Computed values

InScAl3N5 (R3m) (+2.4% uniaxial strain along [0001]) was studied in PBEsol, where its energy relative to the unstrained cell equals 6.820 meV/atom and its uniaxial stress, positive in tension equals 7.518 GPa.

Hg₂GeSiAs₄ (I4̄) (uniaxial strain ε = -2% along [001]) was studied in r²SCAN, where its energy relative to the unstrained cell equals 1.533 meV/atom and its uniaxial stress, positive in tension equals -0.967 GPa.

Within LDA, SnSi₄Ge₂C (Cm) (-1.5% (001) biaxial strain) (remark: doubtful) is found to have an energy relative to the unstrained cell of 3.860 meV/atom.

Within PBEsol, HfSiC2 (P3m1) (-1% uniaxial strain along [0001]) is found to have an energy relative to the unstrained cell of 0.625 meV/atom and a uniaxial stress, positive in tension of -1.381 GPa.

Within EAM (force field), Pt3Au2Cu (P-3m1) (-1.5% uniaxial strain along [1-100]) is found to have an energy relative to the unstrained cell of 1.484 meV/atom and a uniaxial stress, positive in tension of -2.122 GPa.

NbAlO₄ (Cmmm) (uniaxial strain ε = +3% along [100]) was studied in r²SCAN, where its energy relative to the unstrained cell equals 16.07 meV/atom and its uniaxial stress, positive in tension equals 16.66 GPa.

MgZnTe2 (P-4m2) (-2.25% biaxial strain in the (001) plane) was studied in r2SCAN+D4, where its energy relative to the unstrained cell equals 5.382 meV/atom and its mean in-plane stress, positive in tension equals -1.281 GPa.

Within SCAN, Mg₅SeTe₄ (I4̄m2) (-3% (001) biaxial strain) is found to have an energy relative to the unstrained cell of 7.683 meV/atom and a mean in-plane stress, positive in tension of -1.320 GPa.

GaAl2N3 (Immm) (-1.6% uniaxial strain along [010]) was studied in r²SCAN, where its energy relative to the unstrained cell equals 2.409 meV/atom and its uniaxial stress, positive in tension equals -5.566 GPa.

Bi₂BaO₄ (C2/m) (biaxially strained by +2.4% in the (100) plane, cell otherwise fixed) was studied in LDA, where its energy relative to the unstrained cell equals 6.466 meV/atom and its mean in-plane stress, positive in tension equals 2.251 GPa.

Within MACE-MPA-0 (machine-learned potential), SnC (P3m1) (+2.4% biaxial strain in the (0001) plane, other dimensions held) is found to have an energy relative to the unstrained cell of 14.93 meV/atom and a mean in-plane stress, positive in tension of 5.501 GPa.

BN (P-6m2) (-4.5% uniaxial strain along [1-100], other dimensions held) was studied in rVV10, where its energy relative to the unstrained cell equals 53.19 meV/atom and its uniaxial stress, positive in tension equals -43.12 GPa.